Ti$_2$HfN$_3$ (No. 164), (10$\bar{1}$0) surface, 10.6-Å-thick slab / DFT-PBEsol / work function 4.1 eV
InHF$_2$ (No. 123), oxygen atom occupying a fluorine lattice site (O$_\text{F}$), 25% O doping / WC / net spin moment of the cell 0.991 μB / largest spin moment on one atom 0.739 μB
GaAl3AsSb3 (R3m) / PET-OMat-S (machine-learned potential) / volume 28 Å³/atom
BiGaSr$_3$Ba$_3$O$_2$ (No. 115) / DFT-r2SCAN / density 5.538 g/cm³ / mean distance to the nearest neighbour 2.820 Å / lattice constant a 5.283 Å / lattice constant c 10.59 Å / mean distance from Ba to its 2 nearest neighbours 2.718 Å / mean distance from Sr to its 2 nearest neighbours 2.592 Å